Simulation summary

GGA-PBE gives SrCaCrReO6 in F-43m (remark: doubtful: the cell and its end members may not have kept one structure) an enthalpy of mixing ΔH_mix from the Fm-3m end members Sr₂CrReO₆ and Ca₂CrReO₆ of 2.386 meV atom⁻¹.